Calculated properties

Mn<sub>3</sub>Fe<sub>3</sub>Sn<sub>2</sub> (P-6m2), (0001) in-plane biaxial strain of +1%; LAK; density of states within about 0.2 eV of the Fermi energy 0.731 states/eV per atom; spin polarization P close to the Fermi level -39.33 %; largest on-site spin moment 3.240 μB
InNaO (P4/mmm), +1.5% biaxial strain in the (001) plane; PBE+SOC; density of states within about 0.2 eV of the Fermi energy 0.221 states/eV per atom; average Fermi velocity 5.085 10⁵ m/s
TeSe (P6<sub>3</sub>mc); GGA-PBEsol; density of states within about 0.2 eV of the Fermi energy 0.382 states/eV per atom; average Fermi velocity 3.325 10⁵ m/s; energy per atom referenced to the C2 structure 376.8 meV atom⁻¹
Cu<sub>2</sub>SeBr<sub>2</sub> (Pmmm), at a pressure of 1 GPa; PBEsol+D3(BJ); density of states within about 0.2 eV of the Fermi energy 0.817 states/eV per atom
NaLaPb<sub>2</sub>O<sub>6</sub> (P4/mmm); WC (remark: doubtful); density of states within about 0.2 eV of the Fermi energy 0.054 states/eV per atom
HfTa2NbC4 (R3m), on the lattice of HfTa2VC4; rVV10; density of states within about 0.2 eV of the Fermi energy 0.277 states/eV per atom
HfZrNb<sub>2</sub>Si<sub>4</sub> (Pmmm); GGA-PBE; density of states within about 0.2 eV of the Fermi energy 0.495 states/eV per atom
hexagonal close-packed osmium, (0001) in-plane biaxial strain of +2.25%; r²SCAN; density of states within about 0.2 eV of the Fermi energy 0.567 states/eV per atom; average Fermi velocity 7.934 10⁵ m/s; E<sub>strain</sub> 36.39 meV atom⁻¹; mean in-plane normal stress in the tension-positive convention 17.39 GPa